First-principles data

Mg2Cu [P-3m1] by HSE06 -> calculated band-gap energy 0.00 eV; vs observed: Mg2Cu (Fddd): band gap 0 eV (metallic, no gap)
LiIn$_{3}$Sb$_{2}$Te$_{2}$ [P$\bar{4}$m2, no. 115] by r2SCAN -> enthalpy of formation -0.51 eV/atom